Ta$_{2}$CrGe$_{3}$C$_{6}$ (space group P3m1, no. 156), on the lattice of Ta2TiGe3C6
functional: r²SCAN
density of electronic states g(E) within roughly 0.4 eV on either side of the Fermi level: 0.257 states/eV per atom
spin polarisation of the electronic states near the Fermi level: 2.34 %
Hill shear modulus: 94.20 GPa
modulus of elasticity (Hill average): 237.7 GPa
elastic stiffness coefficient c$_{11}$: 336.3 GPa
elastic stiffness coefficient c$_{12}$: 90.91 GPa

RuFeCoGa (space group P42/mmc)
functional: r²SCAN
density of electronic states g(E) within roughly 0.4 eV on either side of the Fermi level: 0.587 states/eV per atom
spin polarisation of the electronic states near the Fermi level: -24.20 %
largest atomic spin magnetic moment: 3.040 μ_B
energy per atom referenced to the F$\bar{4}$3m atomic arrangement: -6.486 meV atom⁻¹

ordered Hf0.5Ti0.5CoB3 (space group C2/m, #12), at a pressure of 2.5 GPa
functional: r²SCAN
density of electronic states g(E) within roughly 0.4 eV on either side of the Fermi level: 0.226 states/eV per atom

BaSrCaFeS$_{6}$ (space group P4$_{2}$/mmc, no. 131)
functional: GGA-PBEsol
density of electronic states g(E) within roughly 0.4 eV on either side of the Fermi level: 0.751 states/eV per atom
spin polarisation of the electronic states near the Fermi level: -39.84 %
largest atomic spin magnetic moment: 1.927 μ_B

V$_{6}$MnCo (space group Cmmm, no. 65), at 7.5 GPa
functional: HISS
density of electronic states g(E) within roughly 0.4 eV on either side of the Fermi level: 0.621 states/eV per atom

C14 YOs$_{2}$, +3.6% biaxial strain in the (0001) plane
functional: r2SCAN+rVV10
density of electronic states g(E) within roughly 0.4 eV on either side of the Fermi level: 0.951 states/eV per atom

Ir$_{4}$SiGe (space group Pmn2$_{1}$, no. 31), on the lattice of Co4SiGe
functional: AM05
density of electronic states g(E) within roughly 0.4 eV on either side of the Fermi level: 0.356 states/eV per atom

HfZr$_{4}$Se$_{5}$Te$_{5}$ (space group P3m1, no. 156), +3% uniaxial strain along [1-100]
functional: HSE
density of electronic states g(E) within roughly 0.4 eV on either side of the Fermi level: 0.150 states/eV per atom

YIrAgAl$_{5}$ (space group C2/m, no. 12), +2% uniaxial strain along [010]
functional: r2SCAN+D3(BJ)
density of electronic states g(E) within roughly 0.4 eV on either side of the Fermi level: 0.308 states/eV per atom
strain energy E$_{s}$: 2.741 meV atom⁻¹
uniaxial stress (+ tensile, − compressive): 2.358 GPa

Hf3TiC2Te2 (space group P-3m1)
functional: SCAN+rVV10
density of electronic states g(E) within roughly 0.4 eV on either side of the Fermi level: 0.257 states/eV per atom

LaCoNiGa5 (space group C2/m)
functional: r2SCAN+rVV10
density of electronic states g(E) within roughly 0.4 eV on either side of the Fermi level: 0.382 states/eV per atom

Mn$_{4}$Ru$_{8}$SbAs$_{3}$ (space group Pm$\bar{3}$m, no. 221)
functional: BEEF-vdW
density of electronic states g(E) within roughly 0.4 eV on either side of the Fermi level: 0.607 states/eV per atom
spin polarisation of the electronic states near the Fermi level: 82.60 %
largest atomic spin magnetic moment: 3.492 μ_B

MgLaIrGe$_{2}$ (space group F222, no. 22), F222 order
functional: GGA-PBEsol
density of electronic states g(E) within roughly 0.4 eV on either side of the Fermi level: 0.473 states/eV per atom
energy per atom referenced to the I$\bar{4}$m2 atomic arrangement: 23.73 meV atom⁻¹

Ta$_{3}$O$_{8}$ (space group Pmma, no. 51), +1.5% uniaxial strain along [010]
functional: GGA-PBEsol
density of electronic states g(E) within roughly 0.4 eV on either side of the Fermi level: 0.439 states/eV per atom
strain energy E$_{s}$: 5.596 meV atom⁻¹
uniaxial stress (+ tensile, − compressive): 8.712 GPa

TaWSSe$_{3}$ (space group P$\bar{3}$m1, no. 164)
functional: MN12-SX
density of electronic states g(E) within roughly 0.4 eV on either side of the Fermi level: 0.264 states/eV per atom

alpha-NaHg, at 3 GPa
functional: optB88-vdW
density of electronic states g(E) within roughly 0.4 eV on either side of the Fermi level: 0.373 states/eV per atom